Computed values

DFT-PBEsol gives rhombohedral ordered MgSe0.6Te0.4 [R3m, no. 160] a mean electron effective mass of 0.18 m_e. DFT-HSE06 gives GaAl2P2Sb [Imm2] a mean electron effective mass of 0.21 m_e. r2SCAN+rVV10 gives orthorhombic BeMg3Se2Te2 [Pmm2, no. 25] a mean electron effective mass of 0.26 m_e. vdW-DF3-opt1 gives K2NbAsO6 [Fm-3m] a mean electron effective mass of 0.35 m_e. DFT-r2SCAN gives trigonal Pb3S2Se [P-3m1, no. 164] (remark: doubtful) a mean electron effective mass of 0.16 m_e. vdW-DF3-opt1 predicts that rhombohedral BaBi2O4 [R-3m, no. 166] has a mean electron effective mass of 0.66 m_e. DFT-r2SCAN predicts that monoclinic Ca6Se3TeS2 [C2/m, no. 12] (remark: doubtful) has a mean electron effective mass of 0.41 m_e. vdW-DF3-opt1 predicts that orthorhombic BeZnS2 [Pmc21, no. 26] (remark: doubtful) has a mean electron effective mass of 0.40 m_e. AM05 predicts that rhombohedral Cd4MgSeTe4 [R3m, no. 160] has a mean electron effective mass of 0.09 m_e. MGGAC predicts that KNa3Pt2H4 [P-4m2] has a mean electron effective mass of 0.38 m_e. DFT-PBEsol gives monoclinic Ag2GaBSe2S2 [C2, no. 5] a mean electron effective mass of 0.14 m_e. r2SCAN+D3(BJ) gives KNaCdTe2 [I-4m2] a mean electron effective mass of 0.18 m_e. GFN1-xTB (tight binding) gives orthorhombic TiSi3C4 [Amm2, no. 38] a mean electron effective mass of 2.41 m_e. DFT-PBEsol predicts that Sr4BaS5 [I4/mmm] has a mean electron effective mass of 0.43 m_e. MS2 gives trigonal BaAg2Te2 [P-3m1, no. 164] a mean electron effective mass of 0.12 m_e. DFT-PBEsol gives Ca3HgF8 [Pm-3m] a mean electron effective mass of 0.64 m_e.